When the removal of one surface atom as MoOF4(g) on Mo(110)-(2×1)-O (0.5 ML, threefold hollow sites) after adsorption of 7.2 F atoms/nm² (1.12 nm² slab cell) is calculated with RPBE//r2SCAN+rVV10 (remark: not checked against measurements; a rebuilt layer, which a real surface needn't reach; an upper bound), the removal energy (at the easiest site found, with any ligands taken from the surface) is 2.63 eV. When the removal of one surface atom as AlBr(g) on initially clean Al(110) after adsorption of 17.8 Br atoms per nm² (0.90 nm² slab cell) is calculated with rev-vdW-DF2//r2SCAN+rVV10 (remark: not checked against measurements; a rebuilt layer, which a real surface needn't reach; an upper bound), the removal energy (at the easiest site found, with any ligands taken from the surface) is 0.36 eV. When the removal of one surface atom as SiF2(g) on Si(100)-(2×1) passivated with one H per dimer atom, in which 1.7 H/nm² have been swapped for F (1.18 nm² slab cell) is calculated with rev-vdW-DF2//r2SCAN+rVV10 (remark: not checked against measurements; an upper bound), the removal energy (at the easiest site found, with any ligands taken from the surface) is 4.93 eV. We ran HSE06//r2SCAN+rVV10 on the removal of one surface atom as GaF3(g) on restructured amorphous InGaZnO₄ surface bearing OH groups following uptake of 6.9 HF per nm² (1.16 nm² slab cell) (remark: not checked against measurements; a rebuilt layer, which a real surface needn't reach; an upper bound; one patch of a glass that a learned potential made) and found that its removal energy (at the easiest site found, with any ligands taken from the surface) is 3.41 eV. When the removal of one surface atom as H2O(g) on initially bare α-Al2O3(0001), after adsorbing 5.1 HBr per nm² (1.37 nm² cell) is calculated with RPBE//r2SCAN+rVV10 (remark: not checked against measurements; an upper bound), the removal energy (at the easiest site found, with any ligands taken from the surface) is 1.47 eV. We ran r2SCAN+rVV10 on the removal of one surface atom as CuCl2(g) on initially clean Cu(110) after adsorption of 2.8 Cl atoms per nm² (0.72 nm² slab cell) (remark: not checked against measurements; an upper bound) and found that its removal energy (at the easiest site found, with any ligands taken from the surface) is 5.08 eV. When the removal of one surface atom as TiF4(g) on initially bare TiN(100), after replacing 8.4 N per nm² by 3 F each (0.71 nm² cell) is calculated with rev-vdW-DF2//r2SCAN+rVV10 (remark: not checked against measurements; a rebuilt layer, which a real surface needn't reach; an upper bound), the removal energy (at the easiest site found, with any ligands taken from the surface) is 1.43 eV. When the removal of one surface atom as HfF4(g) on m-HfO₂(1̄11), clean before modification, with 6.9 O nm⁻² converted to 2 F each (1.31 nm² slab cell) is calculated with HSE06//r2SCAN+rVV10 (remark: not checked against measurements; an upper bound), the removal energy (at the easiest site found, with any ligands taken from the surface) is 3.48 eV.